Calculated properties

RPBE ΔSCF on r2SCAN+rVV10 geometries gives a surface Rh atom (bonded to 9 Rh, and to Mo of the adsorbate; level with the adsorbate-free surface's top heavy atom) beside intact adsorbed MoOCl4 on pristine rhodium (111) substrate (coverage 1.01 per nm²) (remark: its lab check passed, but had no case like this; at best metastable, as a reacted form is lower) a Rh 3d5/2 binding energy (referenced to the Fermi level, calibrated to one measured line) of 306.59 eV and a ΔE_B(Rh 3d5/2) relative to the substrate line of -0.63 eV.